## SiH2(GeH3)-H cluster modelling SiGe, with its Si-H bond oxidized by H2O2 + NH3 in aqueous solution, stepwise oxidation by 1 molar preassociated etchant with 3 added explicit waters
ωB97M-V/C-PCM//B3LYP-D4 results
remark: this method missed its lab check
activation free energy at 25 °C (largest rise from the reactants or any earlier minimum): 114.7 kJ/mol
common logarithm of the transition-state theory (TST) rate per bond per second with 1 molar pre-associated etchant at 25 °C: -7.3

## Si3H8* dissociation to SiH3SiH2* and SiH3* on the Si-terminated Mo3Si(110) surface at a precoverage of 8.9 Cl nm⁻², 1.35 nm² of surface per periodic cell
harmonic transition-state theory on RPBE//rev-vdW-DF2 results
remark: the layer rearranges into a higher form than its reference, and a lower one may exist; DFT didn't follow the whole path; the reactant is unbound in this method, so this means little
log₁₀ of the forward rate constant kf (s⁻¹) at 200 °C: -32.3
log₁₀ of the forward rate constant kf (s⁻¹) at 300 °C: -25.0
log₁₀ of the forward rate constant kf (s⁻¹) at 400 °C: -19.9